rev-vdW-DF2 run on solid Fe(C8H13SeSi)(C5H5) (C8H13SeSi has SMILES C[Si](C)(C)[Se]c1ccc[cH-]1), crystalline molecular solid, Pnma symmetry, primitive-cell Z = 4 (remark: this method missed its lab check on differences between like compounds; probably too high, as the crystal has no thermal expansion or disorder) finished: entropy change on sublimation at 298 K and 1 bar = 236 J/(mol K)
rev-vdW-DF2 run on solid Mn(C5H5)(C3H2F2)(CO)2 (C3H2F2 has SMILES C=C=C(F)F), molecular crystal, space group P-1, 2 formula units per primitive cell (remark: this method missed its lab check on differences between like compounds; probably too high, as the crystal has no thermal expansion or disorder) finished: entropy change on sublimation at 298 K and 1 bar = 208 J/(mol K)